First-principles data

tetragonal N1 Sc2 Ta2 [P4/nmm, #129] by r2SCAN -> energy of formation -0.78 eV per atom
CoRu3 [P-3m1] by r2SCAN -> energy of formation 0.08 eV per atom
monoclinic Ge1 Mg8 O16 Si3 [Cm, #8] by r2SCAN -> energy of formation -2.92 eV per atom
tetragonal Al1 Be2 N4 P1 [P-4m2, #115] by r2SCAN -> energy of formation -1.00 eV per atom
monoclinic Ni1 O6 W2 [P21/c, #14] by r2SCAN -> energy of formation -2.02 eV per atom
orthorhombic In2 N4 W1 [Cmcm, #63] by r2SCAN -> energy of formation -0.16 eV per atom
Zr3FeB4 [Pmmm], no spin by r2SCAN -> energy of formation -0.74 eV per atom
orthorhombic Ba1 Ni1 O4 Y1 [Cmcm, #63] by r2SCAN+U -> energy of formation -2.65 eV per atom